DFT results

Compound; Symmetry; Case; Theory; Remark; Result
yttrium indium aluminum nitride YInAl2N4; I-4, No. 82; neutral Va_N, 40-atom host supercell; r²SCAN+rVV10; -; "net spin magnetisation per cell 1 μ_B; highest spin moment of any atom 0.056 μ_B"
BaGa3Al4 intermetallic; P4/mmm, No. 123; -; HSE06; doubtful; mean density of states in a window of roughly ±0.4 eV centred on EF 0.214 states/eV per atom
MgYPd2 intermetallic; P4/mmm, No. 123; Pb_Mg, sublattice concentration 1/8; HSE03; -; mean density of states in a window of roughly ±0.4 eV centred on EF 0.372 states/eV per atom
ordered Zr2Ta0.5Nb0.5Si2; P4/m, No. 83; -; MS-B86bl; -; mean atomic volume 17.6 Å3/atom
manganese ruthenium zinc nitride Mn2RuZnN; P4/mmm, No. 123; -; PBEsol+DMFT; -; "largest screened d-shell local moment in the paramagnetic phase 2.934 μ_B; instantaneous d-shell moment (maximum over sites) 3.242 μ_B"
AgC4N3; Cm, No. 8; Mg_Ag, sublattice concentration 1/4; HSE06+D3(BJ); doubtful; "net spin magnetisation per cell 0.000 μ_B; highest spin moment of any atom 0.000 μ_B"
ordered Ta0.125Nb0.875As0.375P0.625; C2, No. 5; neutral Va_Nb (site 1 of 4), 32-atom host supercell; r2SCAN; -; "average outward displacement of the defect's nearest neighbors -0.019 Å; largest displacement of a host atom 0.130 Å"
Sr3Au4Al2; C2/m; -; PBEsol; -; frequency of the lowest Γ-point optical mode (negative values denote imaginary frequencies) 46.29 cm^-1
ordered GaAs0.375Sb0.625; P1, No. 1; P_Sb (site 5 of 5), sublattice concentration 1/10; HSE06; -; mean density of states in a window of roughly ±0.4 eV centred on EF 0.018 states/eV per atom
TiNbSi; P-62m; -; PBEsol; -; frequency of the lowest Γ-point optical mode (negative values denote imaginary frequencies) 148.6 cm^-1
CuAsO2; C2; -; r2SCAN; -; formation energy from the elements -0.95 eV atom⁻¹
tantalum aluminum carbide Ta3Al2C; P4_132, No. 213; Cd_Al, doped with 6.25% cadmium; HSE06; -; calculated HOMO-LUMO gap 0.000 eV